Calculated properties

SrSiTeO6 (P-6c2) was studied in mBEEF, where its atomic volume equals 12.9 Å³ per atom.
Within PET-OMAD-S (machine-learned potential), Si3Ge11 (R3m, #160) is found to have a Hill shear modulus of 42.20 GPa, a Young's modulus E in the Hill approximation of 105.2 GPa, a second-order elastic constant C11 of 132.6 GPa, a second-order elastic constant C12 of 41.90 GPa, a second-order elastic constant C13 of 33.66 GPa and a second-order elastic constant C33 of 139.8 GPa.
SrPtBi2 (Cmmm, #65) was studied in optB88-vdW, where its enthalpy of formation equals -0.61 eV/atom.
Within DFT-r2SCAN, TaZnGaGe (I-4m2, #119) is found to have an atomic volume of 15.5 Å³ per atom.
B8 BeTe was studied in MACE-MPA-0 (machine-learned potential), where its enthalpy of formation equals 0.08 eV/atom.
CaO2 (C2/c) was studied in DFT-PBEsol (remark: without LO-TO splitting), where its maximum zone-center phonon frequency (no LO-TO splitting) equals 888 cm-1.
AuAg4In3 (P-6m2, #187) was studied in HSEsol, where its calculated band gap Eg equals 0.00 eV.
CsNaCdS2 (I-4m2, #119) was studied in BLYP, where its direction-averaged hole mass mh (harmonic mean) equals 0.982 mₑ.